Q: What does rev-vdW-DF2 give for CH₂N adsorbed on the (110) facet of Al₃Ti with Al as the terminating layer?
A: The net charge of the adsorbed species by Bader analysis is -1.68 e, the ΔΦ (after minus before adsorption) at one adsorbate per 1.4 nm² is -0.18 eV and the largest harmonic frequency of the adsorbed species is 3008 cm⁻¹.

Q: What does PBEsol (partly with r2SCAN force constants) + T-matrix and Boltzmann transport give for F on P's site in zinc-blende GaP [F-43m] (neutral, F relaxed off the site, like an interstitial beside a vacancy, 1e20 defects/cm³, 300 K, relaxation-time approximation) (remark: the same calculation in r2SCAN missed its lab check; rough, as an atom is too loosely held to be harmonic)?
A: The cut-off frequency below which phonon modes account for 50% of the lattice heat conduction is 1.2 THz and the phonon mean free path (MFP) at which cumulative κ reaches 50% of the total is 580 nm.

Q: What does HSE06 (partly with r2SCAN force constants) + T-matrix and Boltzmann transport give for Si on P's site in zinc-blende InP [F-43m] (charge -1, no free-carrier scattering, 1e20 defects/cm³) (remark: the same calculation in r2SCAN missed its lab check on dopants that give free carriers; the defect's scattering is probably a little low; the change in the bonds probably reaches beyond the atoms calculated)?
A: The lattice thermal conductivity (LTC) at T = 200 K is 85.5 W m⁻¹ K⁻¹, the lattice thermal conductivity (LTC) at T = 400 K is 39.8 W m⁻¹ K⁻¹ and the lattice thermal conductivity (LTC) at T = 600 K is 24.4 W m⁻¹ K⁻¹.

Task: estimate the BEEF-vdW on rescaled rev-vdW-DF2 geometries result for one Ga atom filling a single Rh vacancy 0.2 Å beneath the Al/Rh-terminated (110) facet of RhAl (remark: the same calculation in rev-vdW-DF2 missed its lab check on pure metals).
Answer: E_form(Ga_Rh) with respect to GaH₃(g) − 3/2 H₂(g) and solid Rh -0.29 eV and segregation energy E_seg with respect to the same type of site at a depth of 4.3 Å (negative if this site is favoured) -1.99 eV

Q: What does PBEsol ΔSCF on r2SCAN+rVV10 geometries give for a C atom (in a molecule with no bond to the surface; bonded to 3 H and C; one of 2 alike) of intact adsorbed acetylacetone (enol) on amorphous SiO2 with 4.1 OH per nm² (coverage 0.69 per nm²) (remark: its lab check passed, but had no case like this; one small patch, and a learned potential made the glass; the surface is metastable, as it has a lower form)?
A: The C 1s XPS peak position on a binding-energy scale zeroed at the adsorbate-free surface's vacuum level and calibrated with one measured line is 290.56 eV.

Q: What does ωB97M-V//ωB97X-D3(BJ) give for the gas-phase dissociation SnH(OMe)2⁺ → Sn(OMe)2 + H⁺ (remark: not checked against measurements)?
A: The dissociation energy at 0 K is 7.01 eV.

Task: estimate the PBEsol on HSE06 geometries result for a complex of a fluorine interstitial defect and a substitutional carbon impurity (Fᵢ–C_Si) in diamond cubic Si [Fd3̄m] (charge 0, spin 1/2, about Cs symmetry, nucleus: Si with 4 Si at 2.35 to 2.39 Å, 5.14 Å from the atom with the most spin) (remark: this charge is never the stable one; probably depends on the cell's size).
Answer: Voronoi spin population of the atom 0.018 electrons

Q: What does HSE06 on r2SCAN+rVV10 geometries give for a 4-layer stack of WSe2 in AbA CaC AbA BaB stacking (sites lettered from the bottom, anions in capitals) (remark: not checked against measurements)?
A: The valence band maximum at the Γ point with respect to the top-surface vacuum level is -5.278 eV, the layer-resolved VBM weight (layer 1, numbered bottom to top) is 9 %, the layer-resolved VBM weight (layer 2, numbered bottom to top) is 35 %, the layer-resolved VBM weight (layer 3, numbered bottom to top) is 44 %, the layer-resolved VBM weight (layer 4, numbered bottom to top) is 13 % and the vacuum-aligned CBM at fractional position 0.53 along Γ→K (top-side vacuum reference) is -3.600 eV.

Task: estimate the RPBE result for self-diffusion along the (210)[001] Σ5 symmetric tilt grain boundary of fcc Rh (remark: the same calculation in r2SCAN missed its lab check).
Answer: Rh monovacancy formation energy 1.08 eV and energy required to form a Rh self-interstitial 1.08 eV

Task: estimate the RPBE result for vacancy-assisted diffusion of substitutional tin on aluminum sites in Al [Fm3̄m] (path: the lowest for long-range travel).
Answer: migration energy barrier 0.69 eV

Task: estimate the r²SCAN result for a Zn atom (bonded to 4 O; 2.63 Å from the defect) at interstitial H (charge -1; as a hydroxyl; nearest metals Ga at 2.4 Å, Zn at 2.5 Å, Zn at 2.5 Å, Zn at 2.6 Å and Zn at 3.0 Å) in a-Ga-Zn-O (cation ratio Ga:Zn = 1:5) (remark: such values missed their lab check; a learned potential made the glass; it may ionize in a larger cell; metals trap two of the electrons, and in HSE06 such forms are almost never as stable as charge +1; includes a lasting rearrangement of the glass).
Answer: electric quadrupole interaction constant C_Q(⁶⁷Zn) 10.2 MHz and asymmetry parameter of the nuclear quadrupole interaction 0.86

Q: What does scalar-relativistic r2SCAN give for an isolated neutral Ir–Hg atom pair (lowest electronic state found, the interaction energy over the bare nuclei's repulsion) (remark: not checked against measurements)?
A: The interatomic screening function at 1 Å separation is 0.00394 and the interatomic screening function at 1.1 Å separation is 0.00275.

Task: estimate the optB88-vdW//rev-vdW-DF2 result for the reaction CH3C(CH2)C(CH3)CH3* → dmbd* + H* on Ru(10-11) (dmbd: 2,3-dimethylbutadiene) (remark: not checked against measurements).
Answer: energy change of the surface reaction, each species adsorbed on its own -0.61 eV

Task: estimate the r2SCAN+rVV10 with HSE06 band edges result for calcium incorporated on the indium sublattice (Ca_In) in zinc-blende InAs [F4̄3m] (remark: spin-orbit coupling matters here, and is left out; may be too deep; only probably shallow; this method missed its lab check).
Answer: (0/−1) level relative to the valence band maximum 0.05 eV and (0/−1) level's depth below the conduction band minimum 0.38 eV

Task: estimate the ωB97M-V//PBE0-D3(BJ) result for the gas-phase reaction TaBr4 → TaBr3 + Br (remark: a ground state's spin is unsure).
Answer: bond strength as the dissociation enthalpy at T = 298 K 355.5 kJ mol⁻¹, reaction Gibbs free energy at 298 K and 1 bar 311 kJ mol⁻¹, reaction Gibbs free energy at 500 K and 1 bar 280 kJ mol⁻¹ and reaction Gibbs free energy at 700 K and 1 bar 249 kJ mol⁻¹

Task: estimate the optB88-vdW//rev-vdW-DF2 result for the elementary step CH₃C(CH)O* + * → CH₃CCH* + O* on Mo(110) (remark: the same calculation in rev-vdW-DF2 missed its lab check).
Answer: Ea from the adsorbed reactant 0.11 eV

Q: What does r2SCAN+rVV10 give for GaN in the flat-layer P6_3/mmc-type hexagonal structure (planarity imposed), 4.17% of cation sites occupied by B (clamped to the wurtzite phase's (0001) plane at +2% biaxial strain, one quasi-random Ga46B2N48 cell)?
A: The volume per cation is 22.13 Å3, the c/a is 1.540 and the mean in-plane stress (tensile positive) is -5.4 GPa.

Task: estimate the r²SCAN result for Mo impurity at the Σ5 (210)[001] symmetric tilt grain boundary in face-centered cubic Cu (substituting for Cu 1.1 Å from the boundary plane, one solute atom per 0.86 nm²) (remark: this method missed its lab check).
Answer: segregation energy relative to a substitutional site in bulk Cu (negative = favorable segregation) 0.15 eV

Q: What does transition-state theory on r2SCAN+rVV10 give for butanal adsorbed on clean platinum (111) surface (1.07 nm² cell, gas at 10 Pa) (remark: its electronic state is in doubt)?
A: The log10 of the equilibrium fractional coverage by the intact molecule at 250 °C, ignoring reactions is -5.2.

Q: What does r²SCAN give for a substitutional zirconium impurity (Zr_Ge) in diamond-cubic Ge (in its lowest form at each charge)?
A: The lowest eigenvalue of the elastic dipole tensor in charge state 0 (positive for lattice expansion) is -7.0 eV, the median of the three elastic dipole tensor eigenvalues for the defect with charge 0 (positive when the crystal tends to expand) is 7.7 eV and the P1 in the 0 charge state (elastic dipole principal values ordered P1 ≥ P2 ≥ P3, positive for dilatation of the crystal) is 7.7 eV.

Q: What does HSE give for interstitial F in amorphous In-Zn oxide (In:Zn = 2:1) (at a site where it rests at charge -1 as a fluoride ion, with F bonded to In at 2.13 Å, In at 2.23 Å, In at 2.44 Å, Fermi level at the conduction band minimum, against ½F2) (remark: a learned potential made the glass; not checked against measurements; one site in one model)?
A: The defect formation energy E^f[X^q] for q = -1 is -2.90 eV.

Q: What does ωB97X-D3(BJ) give for the reaction of HfCl₄ with N₂H₄ to form Hf(NH₂NH)Cl₃ and HCl in the gas phase?
A: The ΔS_rxn at 298 K and 1 bar is -7.3 J/(mol K) and the ΔZPVE from reactants to products is -11.5 kJ mol⁻¹.

Q: What does PBEsol on HSE06 geometries give for a Si dangling bond (backed by three O) (charge 0; spin moment 1 μB; 3.6 Å into the amorphous SiO2 from the interface; nearest its centre are Si at 0.0 Å, O at 1.6 Å and O at 1.6 Å) in a stack of SiO₂/Si₀.₇₅Ge₀.₂₅(001) strained to Si (remark: atoms' shifts narrowly missed their lab check; one small model of the interface; the alloy is an ordered stand-in)?
A: The defect-induced O 1s BE shift in the initial-state approximation (one atom, 3.6 Å from the defect center) is 0.01 eV, the defect-induced O 1s BE shift in the initial-state approximation (one atom, 3.9 Å from the defect center) is 0.02 eV, the mean initial-state O 1s core-level shift (CLS) in binding energy due to the defect for 3 atoms at 4.0 Å from its centre is 0.01 eV, the mean initial-state O 1s core-level shift (CLS) in binding energy due to the defect for 2 atoms at 4.1 Å from its centre is 0.00 eV and the mean initial-state O 1s core-level shift (CLS) in binding energy due to the defect for 2 atoms at 4.2 Å from its centre is 0.01 eV.

Q: What does ωB97M-V//ωB97X-D3(BJ) give for HfCl(OH)₂⁺ → OH⁺ + HfCl(OH) (gas phase) (remark: not checked against measurements; the spin-orbit correction may lower a closed shell slightly too much)?
A: The dissociation energy at 0 K is 11.56 eV.

Task: estimate the r2SCAN+rVV10 result for the ferroelectric orthorhombic phase of ZrO₂ with 12.5% Ce on cation sites, the dopants filling neighbouring cation layers perpendicular to [100] one after another (stress-free, Zr28Ce4O64 cell).
Answer: average Bader charge of Ce 2.41 e, average Bader charge of Zr 2.69 e and average Bader charge of O -1.33 e

Task: estimate the r2SCAN-D4//ωB97X-D3(BJ) result for the gas-phase dissociative ionization e⁻ + GeCl3(acac) → GeCl3 + acac⁺ (rearranged) + 2 e⁻ (acac: acetylacetonato) (remark: not checked against measurements).
Answer: thermodynamic energy threshold E_thr at 0 K 11.27 eV

Task: estimate the r2SCAN+rVV10 result for H₂Se adsorbed on TiN(111) with a full monolayer of NH at the next N lattice sites (coverage 1.08 per nm², intact) (remark: an idealized termination).
Answer: surface deformation energy 0.03 eV, adsorbate contribution to the deformation energy 0.00 eV, interaction energy between the deformed adsorbate and the deformed surface -0.29 eV, nonlocal dispersion contribution to the adsorption energy -0.15 eV, ΔZPVE upon adsorption 0.03 eV and highest adsorbate harmonic frequency 2410 cm⁻¹

Task: estimate the r2SCAN with semicore states result for a Ga atom (bonded to 4 O at 1.77 to 1.88 Å) in amorphous InGaZnO4 of low density (4.75 g/cm³) (defect-free, quenched sample 7) (remark: such values missed their lab check; a learned potential made the glass).
Answer: C_Q (e²qQ/h) of ⁷¹Ga -24.6 MHz

Task: estimate the transition-state theory on ωB97M-V//r2SCAN+rVV10 result for the reaction N-H* + Ru(dmpd)2 → N-Ru(dmpd)* + Hdmpd (Ru(dmpd)2 = bis(2,4-dimethylpentadienyl)ruthenium) at a full inhibitor layer of acetic acid (bound by AcOH + NH2* → C2H3O2* + NH3; 4.3 per nm²), less one molecule per cell, on amorphous Si₃N₄ with surface densities of 4.3 NH₂ and 4.3 NH per nm² (1.16 nm² cell, gas at 10 Pa) (remark: not checked against measurements; a spectator ligand has slipped on or left its metal; its edge-sharing tetrahedra may be unusually reactive; one patch of a glass that a learned potential made; the slab has a lower form; with estimated vibrations).
Answer: log10 of the site-normalized net reaction rate in s⁻¹ at 150 °C, with competing channels neglected -29.4, log10 of the site-normalized net reaction rate in s⁻¹ at 250 °C, with competing channels neglected -24.2 and log10 of the site-normalized net reaction rate in s⁻¹ at 350 °C, with competing channels neglected -20.6

Task: estimate the LC-ωPBE-D3(BJ)/SMD//B3LYP-D4 result for acid hydrolysis of the Si–N bond in the silicon nitride cluster model SiH(OH)₂-NHSiH₃ by H₃O⁺ in aqueous solution (3 further explicit waters, etchant at 1 mol/L, associative path) (remark: this method missed its lab check).
Answer: Gibbs free energy of the reactant complex relative to the separated reactants at 25 °C 30.4 kJ mol⁻¹, free energy ΔG of the reaction intermediate referenced to infinitely separated reactants (adduct, 25 °C) 21.9 kJ mol⁻¹, ΔG‡ of the second TS (Si–N scission with H transfer, 25 °C) measured from the separated reactants 29.4 kJ mol⁻¹ and product-complex free energy at 25 °C, referenced to the free reactants -29.1 kJ mol⁻¹

Q: What does GGA-PBEsol give for orthorhombic Pca2_1 ZrO₂ with Y and Ga on 6.25% and 6.25% of the cation sites and compensating V_O on 3.12% of the O sites (stress-free, one quasi-random Zr28Y2Ga2O62 cell) (remark: linear only in small fields)?
A: The average low-frequency dielectric constant at constant strain is 32.8, the static k value along the long a-axis at fixed strain is 22.1, the static dielectric tensor component ε22 at constant strain is 28.9 and the static dielectric constant along the polar c axis at fixed strain is 47.5.

Q: What does harmonic transition-state theory on rev-vdW-DF2 give for the elementary step CH₃NHCH₂* + * → CH₃NHCH* + H* on CoSi₂(111) with Si termination (remark: this method missed its lab check on barriers)?
A: The log10(k1/s⁻¹), forward step, T = 200 °C is 9.3, the log10(k1/s⁻¹), forward step, T = 300 °C is 10.1, the log10(k1/s⁻¹), forward step, T = 400 °C is 10.7 and the common logarithm of the rate constant of the back reaction in s⁻¹ per site, at 300 °C and unit coverages is 10.2.